Calculated properties

TiSnPt2S8 (C2/m), -0.8% uniaxial strain along [001] by GFN1-xTB (tight binding) (remark: doubtful) → electron effective mass m* 0.88 mₑ
chalcostibite CuSbS2 (Pnma), -3.6% uniaxial strain along [010] by GGA-PBEsol → electron effective mass m* 0.79 mₑ
C2N4O4S3 (C2/c) by HSE06+D3 → electron effective mass m* 3.03 mₑ
rhombohedral Sc₂SeTe₂ (R3m) by r2SCAN+rVV10 → electron effective mass m* 0.56 mₑ
rhombohedral Hg₂Mg₅S₄Se₃ (R3m) by r2SCAN meta-GGA → electron effective mass m* 0.19 mₑ
monoclinic Ag₂GeS₃ (Cc), -1.5% (001) biaxial strain by r2SCAN meta-GGA → electron effective mass m* 0.16 mₑ
trigonal LaNbO₆Zr (P3̄1c) by HSE06 hybrid DFT (remark: doubtful) → electron effective mass m* 1.87 mₑ
Al8P5As3 (Amm2), on the lattice of Al8P5Sb3 by DFT-LDA (remark: doubtful) → electron effective mass m* 0.33 mₑ
triclinic C₄₆H₂₆Br₆N₈O₁₂ (P1̄) by rVV10 (remark: doubtful) → electron effective mass m* 7.16 mₑ
Cs2NbO3F (I4mm), on the lattice of Rb2NbO3F by r2SCAN meta-GGA (remark: doubtful) → electron effective mass m* 0.46 mₑ
triclinic C₆H₁₄N₄O₄Te₂ (P1̄) by HSE06+D3(BJ) (remark: doubtful) → electron effective mass m* 3.19 mₑ
monoclinic AsGe₂Mg₂P₃ (C2) by DFT-LDA (remark: doubtful) → electron effective mass m* 0.39 mₑ
rhombohedral CdS₄Te₂Zn₅ (R3) by vdW-DF-cx → electron effective mass m* 0.15 mₑ
rhombohedral Al₄AsBP₄ (R3m) by r2SCAN meta-GGA → electron effective mass m* 0.20 mₑ
orthorhombic BrI₂PbTl (Pmmm), at p = 2 GPa by GLLB-SC → electron effective mass m* 0.57 mₑ
AlN (Fm-3m) by TASK → electron effective mass m* 0.33 mₑ